Calculated properties

Al1 In1 O3 (space group R-3, no. 148) by GGA-PBEsol -> formation enthalpy -2.36 eV atom⁻¹
Ba1 Pt2 S3 (space group P4<sub>1</sub>2<sub>1</sub>2, no. 92) by SevenNet-l3i5 (machine-learned potential) -> formation enthalpy -1.00 eV atom⁻¹
As4 Ga1 Sb3 (space group R3m, no. 160) by GGA-PBEsol -> formation enthalpy 0.11 eV atom⁻¹
Al1 N1 P1 Sb1 (space group P3m1, no. 156) by r2SCAN+D3(BJ) (remark: doubtful: it includes the strain energy of another functional's geometry) -> formation enthalpy -0.05 eV atom⁻¹
YAlO3 (space group R3m) by GGA-PBEsol -> formation enthalpy -3.03 eV atom⁻¹; vs observed: YAlO3 (perovskite, Pnma): formation enthalpy -1813.4 kJ/mol (298 K)
Hf1 O8 Sn3 (space group P-4m2, no. 115) by r²SCAN -> formation enthalpy -2.21 eV atom⁻¹
Ba2 Hf1 O6 Zr1 (space group P4/mmm, no. 123) by r²SCAN -> formation enthalpy -3.70 eV atom⁻¹
HfWSi4 (space group Amm2) by PET-OMat-S (machine-learned potential) -> formation enthalpy -0.22 eV atom⁻¹
Br1 Cu2 Sb1 (space group R-3m, no. 166) by r²SCAN -> formation enthalpy -0.06 eV atom⁻¹
Ge2 In1 Sb1 Te5 (space group Cm, no. 8) by GGA-PBE (remark: doubtful: it includes the strain energy of another functional's geometry) -> formation enthalpy -0.09 eV atom⁻¹
Co3 Mn3 Sn2 (space group P4mm, no. 99) by GGA-PBE (remark: not the ground state; doubtful: it includes the strain energy of another functional's geometry) -> formation enthalpy 0.13 eV atom⁻¹
Ge1 Ni2 Pt2 Si3 (space group Pm, no. 6) by SevenNet-0 (machine-learned potential) -> formation enthalpy -0.55 eV atom⁻¹